Within r²SCAN, an interstitial F atom adjacent to Ga-site Ge (F_i–Ge_Ga) in wurtzite gallium nitride (charge 0, Cs symmetry, local vibrational mode: the 8th highest of 8 found about its light atoms, in a phonon gap) (remark: further local modes may be missing) is found to have a fraction of the mode's kinetic energy localized on the defect's F atom of 0.47, a kinetic energy fraction of the mode localized on a Ga neighbor at 1.99 Å from the defect F of 0.09, a kinetic energy fraction of the mode localized on a Ga neighbor at 2.00 Å from the defect F of 0.09, a kinetic energy fraction of the mode localized on a Ge neighbor at 1.95 Å from the defect F of 0.09, a normalized kinetic energy distribution (KED) weight in the mode for a neighboring N atom 2.28 Å away from the defect's F of 0.02 and an inclination to the c axis of the motion of the fluorine atom in the defect of 16 degrees.